DFT results

At the PET-OMat-S+D3(BJ) (machine-learned potential) level, BiSbSSe2 (space group Pm) shows a volume of 27 Å³ per atom.
According to HSE12s, Pt12SiGe3 (space group P-42m) has a volume of 15 Å³ per atom.
At the r2SCAN level, lanthanum copper silicide (La2CuSi) (space group R3m) shows a volume of 24 Å³ per atom.
According to r2SCAN, NiAu intermetallic (space group P4/nmm) has a volume of 14 Å³ per atom.
At the PET-MAD-S 1.6 (machine-learned potential) level, titanium gold carbide (Ti2Au2C) (space group R-3m) shows a volume of 15 Å³ per atom.
According to HSE06+D3, indium rhodium fluoride (InRhF6) (space group C2/m) has a volume of 14 Å³ per atom.
According to r2SCAN, Zr3IrNi2Zn3 intermetallic (space group P-62m) has a volume of 16 Å³ per atom.
According to PET-OMat-S (machine-learned potential), CoPd2Ge7Sb (space group P1) has a volume of 19 Å³ per atom.